Calculated properties

Calculations on Ba4TiRe2O12 (R-3m, No. 166) with r²SCAN+U yield a magnetisation of 0.090 T and a spin polarisation at Fermi level of 99 %.

Calculations on VMnFe4 (P2/c, No. 13) with DFT (r2SCAN) yield a magnetisation of 1.77 T and a spin polarisation at Fermi level of -7 %.

Calculations on Pd12Pt5Ag (C2/m, No. 12) with DFT (r2SCAN) yield a magnetisation of 0.28 T and a spin polarisation at Fermi level of -40 %.

With DFT (r2SCAN), we obtain for Ba4MgSn3O12 (Im-3m, No. 229) a magnetisation of 0.082 T and a spin polarisation at Fermi level of -100 %.

With r²SCAN+U, we obtain for K3Co2PaO6 (C2/m, No. 12) a magnetisation of 0.41 T.

Calculations on CrFe5 (Cmmm) with DFT (r2SCAN) yield a magnetisation of 1.70 T and a spin polarisation at Fermi level of -5 %.

Calculations on Hf2Ni3Zn2 (R-3m, No. 166) with DFT (r2SCAN) yield a magnetisation of 0.053 T and a spin polarisation at Fermi level of 35 %.

Calculations on CoPt2 (Cm, No. 8) with DFT (r2SCAN) yield a magnetisation of 0.78 T and a spin polarisation at Fermi level of -46 %.